r²SCAN run on CaAlSi (No. 109) finished: D(E_F) = 0.35 per eV per atom
r2SCAN+rVV10 run on Ba3Au2 (No. 166) finished: number of 5p electrons per barium atom in filled states = 6.0, Ba 5p-band center vs. E_F (occupied states) = -14.43 eV, number of 5d electrons per gold atom in filled states = 9.8, Au 5d-band center vs. E_F (occupied states) = -4.85 eV
r2SCAN+rVV10 shifted to the HSE06 gap run on SrAl2Sb2 (No. 166) finished: long-wavelength refractive index = 3.37, optical dielectric constant = 11.4, n at 589 nm = 4.26, static electronic birefringence = 0.022, birefringence (λ = 589 nm) = 0.186, direct absorption edge (α = 1 μm⁻¹) = 1.43 eV
r²SCAN run on ordered Nb3In0.5Al0.5 (No. 200) finished: interband ε_2 at 0.5 eV = 111, interband ε_2 at 0.75 eV = 52, interband ε_2 at 1 eV = 34, interband ε_2 at 1.25 eV = 35, interband ε_2 at 1.5 eV = 27, interband ε_2 at 2 eV = 25